DFT results

Q: What does DFT-r2SCAN give for B substituting for Si at the (211) twin boundary in C11b WSi2 (substituting for Si 2.0 Å from the boundary plane, one solute atom per 0.85 nm²) (remark: not checked against measurements)?
A: The ΔE_seg from a substitutional site in bulk WSi2 (negative = attractive) is -0.23 eV.

Task: estimate the HSE06 on r²SCAN+rVV10 geometries result for m-HfO2 (space group P21/c) with substitutional Nb at 3.12% of cation sites and N at 1.56% of anion sites (cell and ions relaxed to zero stress, single Hf31NbO63N SQS cell) (remark: not checked against measurements).
Answer: calculated band gap (counting any defect levels) 4.69 eV

Task: estimate the scalar-relativistic CCSD(T) result for a neutral Ti atom interacting with a neutral Ga atom in vacuum (lowest state found, impact parameter b = 0, vs. E_cm) (remark: not checked against measurements).
Answer: minimum interatomic separation R_min in a collision at 1000 eV 0.525 angstrom and minimum interatomic separation R_min in a collision at 3000 eV 0.3643 angstrom

Task: estimate the TASK on r²SCAN geometries result for crystalline InGaZnO4 (R3m) at a substitutional Ti doping level of 1.4×10²¹/cm³ (In-site fraction 11.1%) (ordered uncharged dopants in a crystal with separate gallium and zinc layers, r2SCAN-optimized lattice of the undoped material, spin-orbit effects ignored) (remark: not checked against measurements; dopant states pin the Fermi level, so the carrier count is an estimate).
Answer: conduction band velocity renormalization v/v_undoped at the nominal Fermi level for one electron per dopant (corrected for Brillouin-zone folding) 0.90, spectral weight retained by the unfolded CB at the energy that one electron per dopant would fill it to 87 %, fraction of conduction-band weight on titanium at the level one electron per dopant would fill to 7.8 % and replaced-atom character of the undoped conduction band at the energy corresponding to a filling of one electron per dopant 2.8 %

Task: estimate the DFT-PBEsol result for the 180° domain wall on (10-10) in wurtzite ZnO (the zigzag inversion boundary IDB*, at +5% biaxial strain across the polar axis) (remark: not checked against measurements).
Answer: wall energy 107.3 mJ/m², domain-wall motion barrier per unit wall area 94.5 mJ/m² and difference in polarization between the domains on either side of the wall 127.5 μC/cm²

Task: estimate the HSE06-D3(BJ)//r²SCAN+rVV10 result for the etch step *HfF2 + HF(g) → *HfF2-F + H (on 1 O) (HF splitting its H-F bond; once the site has reacted with 2 HF) on clean (001)-oriented slab of monoclinic HfO2 (surface unit cell of 1.06 nm²) (remark: not checked against measurements; a barrierless path may exist; a higher saddle may lie on the way; a lower path may exist; the product is barely a minimum; the saddle covers only a later part of the step; the saddle covers only part of the step; the saddle may be that of another motion; the surface is metastable, as it has a lower form).
Answer: E_b,rev 0.00 eV

Task: estimate the r²SCAN+rVV10 result for gadolinium-doped wurtzite Al0.75Sc0.25N (8.33% of cation sites) (zero stress, one Al32Sc12Gd4N48 SQS supercell, coherent switching path through the planar layered-hexagonal structure) (remark: not checked against measurements).
Answer: energy barrier for polarization reversal 141.3 meV per formula unit and energy of the polarization-reversed state with respect to the starting state, for a fixed dopant arrangement 15.9 meV per formula unit

Task: estimate the DFT-r2SCAN result for a Zn atom (bonded to 4 O; 2.35 Å from the defect) at interstitial H (charge -1; as H on metal; nearest metals In at 1.7 Å, Zn at 2.3 Å, Ga at 3.0 Å, In at 3.4 Å and In at 3.4 Å) in amorphous In-Ga-Zn-O (In:Ga:Zn = 2:1:1) (remark: such values missed their lab check; a learned potential made the glass; usually not the lowest form at this charge).
Answer: C_Q(⁶⁷Zn) -21.4 MHz and EFG asymmetry parameter η 0.66

Task: estimate the RPBE//rev-vdW-DF2 result for *CO2 → *CO + *O on the Co/Si-terminated CoSi2(110) facet (remark: the reactant is unbound in this method, so this means little).
Answer: energy barrier for the surface reaction from the adsorbed initial state 0.19 eV

Task: estimate the DFT-HSE06 result for B on Sb's site in AlSb in F-43m (charge -2).
Answer: isotropic on-site force constant of B 12.5 eV/Å²

Q: What does RPBE give for Ag at the coincidence interface of Cu(111) with Al-terminated α-Al2O3(0001) (one solute atom per 0.72 nm², matched at 13:4 surface cells, rotated by 13.9°, Al2O3 strained by -4.2% and -4.2%) (remark: the same calculation in r2SCAN missed its lab check; an idealized interface, with no sites tried inside the Al2O3; the cell's two interfaces act on each other across the thin layer; the fracture surfaces are metastable)?
A: The Rice-Wang strengthening energy per solute atom (positive = strengthening, negative = embrittling), solute remaining on the Cu surface is -0.34 eV.

Q: What does LAK on r²SCAN geometries give for a Ga atom (neighbours O at 1.82, 1.86, 1.90 and 1.99 Å; nearest metal Ga at 2.93 Å; 1.94 Å from the defect) at an O vacancy (charge +1; the missing O was bonded to 3 Ga; nearest metals Ga at 1.8 Å, Ga at 1.9 Å, Ga at 2.9 Å, Zn at 3.7 Å and Ga at 3.7 Å) in a-Ga-Zn-O (cation ratio Ga:Zn = 5:1) (remark: a learned potential made the glass; this form is never the stable one in HSE06)?
A: The s-orbital spin population in the atom's PAW sphere is 0.009 electrons, the p-orbital spin population in the atom's PAW sphere is 0.010 electrons and the local d spin magnetization in the PAW sphere is 0.008 electrons.

Q: What does DFT-r2SCAN give for vacancy-compensated Zr-doped AlN in the layered hexagonal phase, kept flat, with 12.5% Zr and 4.17% vacancies per cation site (cell and ions relaxed to zero stress, single Al40Zr6N48 SQS cell) (remark: not checked against measurements)?
A: The energy above the wurtzite phase is 156.5 meV per formula unit.

Q: What does CCSD(T)//PBE0-D3(BJ) give for the gas-phase reaction Ta(iPr)F4 → TaF4 + iPr?
A: The BDE at 298 K is 267.2 kJ/mol.

Task: estimate the HSE06 ΔSCF on r²SCAN geometries result for an O atom (neighbours In at 2.11 Å (which has 6 O), In at 2.16 Å (5 O), In at 2.17 Å (6 O), In at 2.37 Å (6 O)) in amorphous InGaZnO4 of low density (5.24 g/cm³) (defect-free, quenched sample 8) (remark: not checked against measurements; a learned potential made the glass).
Answer: O 1s core-level binding energy shift relative to the O average in the defect-free film -0.21 eV

Task: estimate the DFT-PBEsol result for Ga at the Σ5 (310)[001] symmetric tilt grain boundary in fcc Ag (one solute atom per 1.07 nm²) (remark: the same calculation in r2SCAN missed its lab check).
Answer: segregation energy at the most stable site, relative to a substitutional site in bulk Ag (negative = favorable segregation) -0.32 eV

Q: What does HISS give for an undercoordinated Si atom with one dangling bond and one bond each to Ge, O and Si in the vicinity of the interface of SiO2 with strained Si0.5Ge0.5(001) lattice-matched to Si (0.7 Å from interface 2 on the Si0.5Ge0.5 side) (remark: one site in one model; shallow levels aren't counted)?
A: The equilibrium trap charge state with the Fermi level at E_v of Si0.5Ge0.5 is 1 e and the stable charge q at the Si0.5Ge0.5 conduction-band edge Fermi level position is 0.00 e.

Task: estimate the HSE06-D3(BJ)//r²SCAN+rVV10 result for the reaction N-H* + SiH(NMe2)3 → N-Si(NMe2)3* + H2 (SiH(NMe2)3 = tris(dimethylamino)silane) on amorphous Si3N4 with 4.3 NH2 and 4.3 NH per nm² (1.16 nm² cell) (remark: not checked against measurements; its edge-sharing tetrahedra may be unusually reactive; one patch of a glass that a learned potential made; the slab has a lower form).
Answer: ΔE_rxn (separated reactants → adsorbed products) -1.21 eV and reaction energy including product desorption, relative to the separated reactants -1.20 eV

Task: estimate the transition-state theory on rev-vdW-DF2//r²SCAN+rVV10 result for the reaction AlMe2(OiPr) → AlMe(OiPr)* + Me* (AlMe2(OiPr) = isopropoxodimethylaluminium) at a full inhibitor layer of butanethiol (bound by BuSH → C4H9* + S* + ½ H2; 2.7 per nm²) on clean (110) surface of tungsten (1.48 nm² periodic slab, gas held at 10 Pa) (remark: not checked against measurements; from a constrained structure, not a true saddle; the inhibitors move aside, over an unknown barrier; the top may be a constrained point on the way into the layer; with estimated vibrations).
Answer: log10 of the first-order rate constant for reaction of the adsorbed species, in s⁻¹, at 250 °C 7.3

Q: What does RPBE give for hcp Ru in P63/mmc?
A: The a-axis length is 2.734 angstrom and the unit-cell edge length c is 4.312 angstrom.
Experimentally, it has a = 2.706, c = 4.28 Å (powder, 293 K, X-ray diffraction).

Task: estimate the PBEsol on r²SCAN geometries result for Ag migration by the vacancy mechanism in TiSi2 in Fddd (on Si's site, paired with a vacancy of Si, axes a < b < c, rich limits set by the pure elements or spontaneous vacancies, ignoring other compounds) (remark: the same calculation in r2SCAN missed its lab check; diffusion in real samples may be far faster).
Answer: activation energy for diffusion including vacancy formation in the titanium-rich limit 2.41 eV and activation energy for diffusion including vacancy formation in the silicon-rich limit 3.41 eV

Task: estimate the ωB97M-V//ωB97X-D3(BJ) result for the gas-phase DEA reaction MoCl5 + e⁻ → MoCl4⁻ + Cl (remark: not checked against measurements).
Answer: 0 K thermochemical limit for the reaction -1.24 eV

Q: What does r²SCAN+rVV10 give for the reaction Zn* + 2 F* + 2 Sn(acac)2(g) → Zn vacancy + Zn(acac)2(g) + 2 SnF(acac)(g) at a top Zn atom (originally bonded to 5 F) on ZnF2(110) (1.65 nm² cell) (remark: this method missed its lab check on which materials etch)?
A: The overall reaction energy per removed atom is 2.47 eV.

Task: estimate the B2GP-PLYP-D3(BJ)//ωB97X-D3(BJ) result for the gas-phase dissociative ionization e⁻ + HfCl3(StBu) → HfCl2(StBu)⁺ (rearranged) + Cl + 2 e⁻ (remark: not checked against measurements).
Answer: 0 K thermochemical limit for the reaction 11.66 eV